First-principles data

According to GGA-PBE, Al<sub>2</sub>LaB (space group P6<sub>2</sub>22, no. 180) (uniaxial [11-20] strain of -1%) has a V/N of 18.7 Å³ per atom. At the GGA-PBE level, La2NiIn5Ga5 (space group I-4m2) shows a V/N of 23.8 Å³ per atom. According to PET-MAD-S 1.6+D3(BJ) (machine-learned potential), Al<sub>3</sub>GaO<sub>6</sub> (space group Cm, no. 8) has a V/N of 9.6 Å³ per atom. According to MACE-MPA-0 (machine-learned potential), Sc<sub>5</sub>N<sub>4</sub>P (space group R-3m, no. 166) ((11-20) biaxial strain, ε = +1.5%) has a V/N of 13.0 Å³ per atom.